ZnMgSe2 (R3m)
functional: PET-OMAD-S+D3(BJ) (machine-learned potential)
lowest zone-center optical phonon frequency (negative if imaginary): 45.68 cm^-1

In2Al3As3Sb2 (P1), on the lattice of Ga2Al3As3Sb2
functional: DFT (LDA)
theoretical band gap: 0.00 eV

Co3Cu5 (P2/m)
functional: DFT (PBE)
electronic DOS in a window of about ±0.2 eV centered on the Fermi energy: 0.741 states/eV per atom
DOS spin polarization near EF: -57.29 %
max. atomic spin moment ms: 1.805 Bohr magnetons

SnGeSeTe (P4/mmm)
functional: DFT (LDA)
theoretical band gap: 0.00 eV